At the rev-vdW-DF2 level, the band of the bend of OH bonded to Si (mixed with the motion of the slab's own bonds; Si-O stretch of OH bonded to Si; the 2nd highest in wavenumber of 3 such; one mode per cell) at the reacting site before the step O-H* + Hf(NEtMe)4 → O-Hf(NEtMe)3* + HNEtMe on a-SiO$_{2}$ (4.1 OH/nm²) (1.5 nm² cell) (remark: not checked against measurements; one small patch, and a learned potential made the glass; less sure, as it couples to atoms that were held) shows an infrared intensity per cell for polarization perpendicular to the surface of 62 km/mol.